Within PBEsol, NiAs-type nickel(II) telluride (remark: doubtful) is found to have a formation energy of -0.24 eV/atom. As measured, NiTe (P63/mmc) has a formation enthalpy of -38 kJ/mol (298 K). Within LAK, ZrMoCSi [R3m] (remark: doubtful: it includes the strain energy of another functional's geometry) is found to have a formation energy of -0.32 eV/atom. VSnPtSe₆ [P3m1] was studied in r²SCAN (remark: doubtful: it includes the strain energy of another functional's geometry), where its formation energy equals -0.53 eV/atom. Within PET-OMat-S (machine-learned potential), NaRu₃Si₂ [P6/mmm] is found to have a formation energy of -0.07 eV/atom. Sr₂PbTiO₆ [P4mm] was studied in rSCAN (remark: doubtful: it includes the strain energy of another functional's geometry), where its formation energy equals -2.64 eV/atom. TiO2 [P6222] was studied in PBE+D2 (remark: doubtful: it includes the strain energy of another functional's geometry), where its formation energy equals -2.99 eV/atom. In experiments on TiO2 (rutile, P42/mnm), the formation enthalpy is -218 kcal/mol, or -3.15 eV/atom. LaNi2B2C [I4/mmm] was studied in PBEsol, where its formation energy equals -0.47 eV/atom. KLaTi₂O₆ [Amm2] was studied in LDA (remark: doubtful: it includes the strain energy of another functional's geometry), where its formation energy equals -3.42 eV/atom. NiCu [Cmmm] was studied in PBE, where its formation energy equals 0.07 eV/atom. Within PBEsol, AuCuSn₂ [Pmma] is found to have a formation energy of -0.12 eV/atom. Ag₈S [Immm] was studied in MACE-MPA-0 (machine-learned potential), where its formation energy equals 0.15 eV/atom. Within PET-OMAD-S (machine-learned potential), HfPtSe2Te2 [P2/m] (remark: doubtful: it includes the strain energy of another functional's geometry) is found to have a formation energy of -0.60 eV/atom. Within PET-OMAD-S (machine-learned potential), In₃P₂As [Cm] (Cm ordering, 39% unlike pairs) is found to have a formation energy of -0.19 eV/atom. Within PBE+D3, MgZnNF [P-6m2] is found to have a formation energy of -1.42 eV/atom. Within r²SCAN, TlBiMo₂O₆ [Pmm2] is found to have a formation energy of -1.61 eV/atom. Within PW91, Ta₂WTiO₈ [Pm] is found to have a formation energy of -2.62 eV/atom. Lu₂HgS₄ [Fd-3m] was studied in LAK (remark: doubtful: it includes the strain energy of another functional's geometry), where its formation energy equals -1.74 eV/atom. Within LDA, InGa₄As₅ [I-4m2] (remark: doubtful: it includes the strain energy of another functional's geometry) is found to have a formation energy of -0.30 eV/atom. Within PBE, MgCd₃S₃Se [Pm] is found to have a formation energy of -0.81 eV/atom. Na₂BaSi₄ [Ima2] was studied in PET-OMat-S (machine-learned potential), where its formation energy equals -0.16 eV/atom. Within PET-OMat-S (machine-learned potential), Mg₂TlAl [F-43m] is found to have a formation energy of 0.12 eV/atom. Sr₂Mn₂GeO₇ [P-42₁m] was studied in PBE+U, where its formation energy equals -2.42 eV/atom. In₂Ga₃As₅ [C2] was studied in r²SCAN (remark: doubtful: it includes the strain energy of another functional's geometry), where its formation energy equals -0.42 eV/atom. Ga₂TeS [Fmmm] was studied in LDA (remark: doubtful: it includes the strain energy of another functional's geometry), where its formation energy equals -0.31 eV/atom.